[r2SCAN] AlN in P63mc, ordered alloy with Sc on 1 of 6 Al sites, wurtzite structure, neutral Al5ScN6 cell of symmetry P31m, in tension along [0001], other stresses relaxed: [2-1-10] lateral strain at a longitudinal tensile strain of 15% = -2.1 %, [2-1-10] lateral strain at a longitudinal tensile strain of 16% = -2.2 %, [2-1-10] lateral strain at a longitudinal tensile strain of 17.5% = -2.2 %
[r2SCAN] C in Fd-3m, #227, under uniaxial compression along [111], all other stress components relaxed: lateral strain in the [1-10] direction at 29% axial compression = 9.0 %, lateral strain in the [1-10] direction at 30% axial compression = 11.7 %
[r2SCAN] Ti in P63/mmc, #194, tensile loading in the [10-10] direction, uniaxial stress state (remark: in r2SCAN the structure is unstable, or nearly so, even before it's strained; run without spin, though a magnetic state lies lower at the highest stress): [-12-10] lateral strain at a longitudinal tensile strain of 15% = -2.7 %, [-12-10] lateral strain at a longitudinal tensile strain of 17.5% = -2.6 %, [-12-10] lateral strain at a longitudinal tensile strain of 20% = -2.5 %, [-12-10] lateral strain at a longitudinal tensile strain of 22.5% = -2.4 %, [-12-10] lateral strain at a longitudinal tensile strain of 25% = -2.4 %
[r2SCAN] Mo in Im-3m, #229, uniaxial tension along [111] superimposed on a constant hydrostatic tensile stress of 2 GPa, other stress components relaxed, stress and strain relative to the hydrostatic state (remark: past the first instability in r2SCAN): [1-10] lateral strain at a longitudinal tensile strain of 22.5% = -5.9 %, [1-10] lateral strain at a longitudinal tensile strain of 25% = -6.5 %, [1-10] lateral strain at a longitudinal tensile strain of 27.5% = -7.2 %
[r2SCAN+rVV10] Se2W in P63/mmc, #194, 2H, uniaxial tensile stress along [0001]: transverse strain perpendicular to the loading direction and to [2-1-10] at 1% tensile strain = 0.0 %, transverse strain perpendicular to the loading direction and to [2-1-10] at 2.5% tensile strain = -0.1 %, transverse strain perpendicular to the loading direction and to [2-1-10] at 5% tensile strain = -0.1 %, transverse strain perpendicular to the loading direction and to [2-1-10] at 7.5% tensile strain = -0.2 %, transverse strain perpendicular to the loading direction and to [2-1-10] at 8.8% tensile strain = -0.2 %, transverse strain perpendicular to the loading direction and to [2-1-10] at 9.4% tensile strain = -0.2 %
[r2SCAN] Ta in Im-3m, in tension along [211], other stresses relaxed: transverse strain perpendicular to the loading direction and to [01-1] at 12.5% tensile strain = -2.4 %, transverse strain perpendicular to the loading direction and to [01-1] at 15% tensile strain = -2.7 %, transverse strain perpendicular to the loading direction and to [01-1] at 16.2% tensile strain = -1.8 %
[r2SCAN] SiC in P63mc, 4H polytype, in tension along [2-1-10], other stresses relaxed: [0001] lateral strain at a longitudinal tensile strain of 1% = -0.1 %, [0001] lateral strain at a longitudinal tensile strain of 2.5% = -0.2 %, [0001] lateral strain at a longitudinal tensile strain of 5% = -0.4 %, [0001] lateral strain at a longitudinal tensile strain of 7.5% = -0.6 %, [0001] lateral strain at a longitudinal tensile strain of 10% = -0.8 %, [0001] lateral strain at a longitudinal tensile strain of 12.5% = -1.0 %
[r2SCAN] RuSi in Pm-3m, #221, tensile loading in the [111] direction, uniaxial stress state (remark: past the first instability in r2SCAN): transverse strain perpendicular to the loading direction and to [1-10] at 25% tensile strain = -6.2 %, transverse strain perpendicular to the loading direction and to [1-10] at 27.5% tensile strain = -6.7 %, transverse strain perpendicular to the loading direction and to [1-10] at 30% tensile strain = -7.2 %, transverse strain perpendicular to the loading direction and to [1-10] at 32.5% tensile strain = -7.7 %
[r2SCAN+rVV10] MoS2 in P63/mmc, #194, 2H, uniaxial tensile stress along [2-1-10] (remark: the structure may change to another form before the highest stress): transverse strain perpendicular to the loading direction and to [0001] at 15.3% tensile strain = -5.3 %, transverse strain perpendicular to the loading direction and to [0001] at 15.6% tensile strain = -5.3 %, transverse strain perpendicular to the loading direction and to [0001] at 15.9% tensile strain = -5.5 %, transverse strain perpendicular to the loading direction and to [0001] at 16.2% tensile strain = -5.6 %, transverse strain perpendicular to the loading direction and to [0001] at 16.9% tensile strain = -6.0 %, transverse strain perpendicular to the loading direction and to [0001] at 17.5% tensile strain = -6.5 %
[r2SCAN] CdTe in F-43m, #216, tensile loading in the [100] direction, uniaxial stress state (remark: past the first instability in r2SCAN): [010] lateral strain at a longitudinal tensile strain of 32.5% = -9.1 %, [010] lateral strain at a longitudinal tensile strain of 35% = -9.5 %, [010] lateral strain at a longitudinal tensile strain of 37.5% = -9.8 %, [010] lateral strain at a longitudinal tensile strain of 40% = -10.2 %, [010] lateral strain at a longitudinal tensile strain of 42.5% = -11.0 %, [010] lateral strain at a longitudinal tensile strain of 45% = -11.8 %
[r2SCAN] Nb in Im-3m, #229, tensile loading in the [100] direction, uniaxial stress state (remark: past the first instability in r2SCAN): [010] lateral strain at a longitudinal tensile strain of 20% = -5.9 %
[r2SCAN] NTi in Fm-3m, #225, under uniaxial compression along [110], all other stress components relaxed (remark: past the first instability in r2SCAN): lateral strain in the [001] direction at 26% axial compression = 1.9 %, lateral strain in the [001] direction at 26.5% axial compression = 2.0 %, lateral strain in the [001] direction at 27% axial compression = 2.2 %, lateral strain in the [001] direction at 28% axial compression = 2.7 %
[r2SCAN] In in I4/mmm, body-centred tetragonal structure, in tension along [100], other stresses relaxed (remark: in r2SCAN the structure is unstable, or nearly so, even before it's strained): transverse strain perpendicular to the loading direction and to [010] at 1% tensile strain = -1.0 %, transverse strain perpendicular to the loading direction and to [010] at 1.75% tensile strain = -2.1 %, transverse strain perpendicular to the loading direction and to [010] at 2.1% tensile strain = -2.6 %, transverse strain perpendicular to the loading direction and to [010] at 2.5% tensile strain = -3.1 %
[r2SCAN] AsGa in F-43m, #216, tensile loading in the [221] direction, uniaxial stress state: transverse strain perpendicular to the loading direction and to [1-10] at 15% tensile strain = -4.7 %, transverse strain perpendicular to the loading direction and to [1-10] at 17.5% tensile strain = -5.3 %, transverse strain perpendicular to the loading direction and to [1-10] at 20% tensile strain = -5.7 %
[r2SCAN] GaN in P63mc, #186, WZ structure, constant hydrostatic P = 4 GPa, tension ∥ [2-1-10], other σ_ij relaxed, σ and ε referenced to the hydrostatic state at P: transverse strain perpendicular to the loading direction and to [0001] at 1% tensile strain = -0.4 %, transverse strain perpendicular to the loading direction and to [0001] at 2.5% tensile strain = -0.9 %, transverse strain perpendicular to the loading direction and to [0001] at 5% tensile strain = -1.8 %, transverse strain perpendicular to the loading direction and to [0001] at 7.5% tensile strain = -2.7 %, transverse strain perpendicular to the loading direction and to [0001] at 10% tensile strain = -3.7 %, transverse strain perpendicular to the loading direction and to [0001] at 12.5% tensile strain = -4.7 %
[r2SCAN] GaP in F-43m, #216, tensile loading in the [110] direction, uniaxial stress state: transverse strain perpendicular to the loading direction and to [001] at 30% tensile strain = 0.5 %, transverse strain perpendicular to the loading direction and to [001] at 32.5% tensile strain = 0.3 %
[r2SCAN] Al2Pt in Fm-3m, #225, C1 (fluorite) structure, fully relaxed tensile deformation in the [100] direction (remark: past the first instability in r2SCAN): [010] lateral strain at a longitudinal tensile strain of 25% = -8.3 %, [010] lateral strain at a longitudinal tensile strain of 27.5% = -8.8 %, [010] lateral strain at a longitudinal tensile strain of 30% = -9.4 %, [010] lateral strain at a longitudinal tensile strain of 32.5% = -9.8 %, [010] lateral strain at a longitudinal tensile strain of 35% = -10.1 %, [010] lateral strain at a longitudinal tensile strain of 37.5% = -10.5 %
[r2SCAN] TiSi2 in Fddd, C54 structure, axes b < a < c, in compression along [001], other stresses relaxed: lateral strain in the [100] direction at 0.8% axial compression = 0.0 %, lateral strain in the [100] direction at 2% axial compression = 0.1 %, lateral strain in the [100] direction at 4% axial compression = 0.2 %, lateral strain in the [100] direction at 6% axial compression = 0.4 %, lateral strain in the [100] direction at 8% axial compression = 0.7 %, lateral strain in the [100] direction at 10% axial compression = 1.1 %
[r2SCAN] Si in Fd-3m, #227, relaxed [111] tensile loading at a fixed hydrostatic pressure of 8 GPa, with the pressurized crystal as the stress and strain reference: [1-10] lateral strain at a longitudinal tensile strain of 15% = -2.6 %, [1-10] lateral strain at a longitudinal tensile strain of 17.5% = -2.9 %, [1-10] lateral strain at a longitudinal tensile strain of 20% = -3.2 %, [1-10] lateral strain at a longitudinal tensile strain of 22.5% = -3.7 %, [1-10] lateral strain at a longitudinal tensile strain of 25% = -4.2 %, [1-10] lateral strain at a longitudinal tensile strain of 27.5% = -4.7 %
[r2SCAN] LiTaO3 in R3c, LiNbO3-type structure, in compression along [10-10], other stresses relaxed: lateral strain in the [-12-10] direction at 0.8% axial compression = 0.1 %, lateral strain in the [-12-10] direction at 2% axial compression = 0.3 %, lateral strain in the [-12-10] direction at 4% axial compression = 0.6 %, lateral strain in the [-12-10] direction at 6% axial compression = 0.8 %, lateral strain in the [-12-10] direction at 8% axial compression = 1.1 %, lateral strain in the [-12-10] direction at 10% axial compression = 1.4 %
[r2SCAN] AsIn in F-43m, #216, tensile loading in the [110] direction, uniaxial stress state: transverse strain perpendicular to the loading direction and to [001] at 1% tensile strain = -0.1 %, transverse strain perpendicular to the loading direction and to [001] at 2.5% tensile strain = 0.0 %, transverse strain perpendicular to the loading direction and to [001] at 5% tensile strain = 0.0 %, transverse strain perpendicular to the loading direction and to [001] at 7.5% tensile strain = 0.1 %, transverse strain perpendicular to the loading direction and to [001] at 10% tensile strain = 0.2 %, transverse strain perpendicular to the loading direction and to [001] at 12.5% tensile strain = 0.3 %
[r2SCAN] CoSi2 in Fm-3m, #225, C1 (fluorite) structure, fully relaxed tensile deformation in the [210] direction (remark: past the first instability in r2SCAN): [001] lateral strain at a longitudinal tensile strain of 27.5% = -7.7 %, [001] lateral strain at a longitudinal tensile strain of 30% = -8.0 %, [001] lateral strain at a longitudinal tensile strain of 32.5% = -8.2 %, [001] lateral strain at a longitudinal tensile strain of 35% = -8.5 %, [001] lateral strain at a longitudinal tensile strain of 37.5% = -8.7 %, [001] lateral strain at a longitudinal tensile strain of 40% = -8.9 %
[r2SCAN] N4Si3 in P63/m, #176, β-Si3N4-type phase, compressive loading in the [2-1-10] direction, remaining stresses relaxed to zero (remark: the structure may change to another form before the highest stress): lateral strain in the [0001] direction at 18.5% axial compression = 4.4 %, lateral strain in the [0001] direction at 19% axial compression = 4.6 %, lateral strain in the [0001] direction at 20% axial compression = 5.1 %, lateral strain in the [0001] direction at 22% axial compression = 6.2 %, lateral strain in the [0001] direction at 24% axial compression = 7.3 %, lateral strain in the [0001] direction at 25% axial compression = 8.0 %
[PBEsol] Fe in Im-3m, in tension along [100], other stresses relaxed: [010] lateral strain at a longitudinal tensile strain of 15% = -4.9 %, [010] lateral strain at a longitudinal tensile strain of 16.2% = -5.3 %, [010] lateral strain at a longitudinal tensile strain of 17.5% = -5.7 %, [010] lateral strain at a longitudinal tensile strain of 18.6% = -6.0 %, [010] lateral strain at a longitudinal tensile strain of 20% = -6.5 %, [010] lateral strain at a longitudinal tensile strain of 22.5% = -7.3 %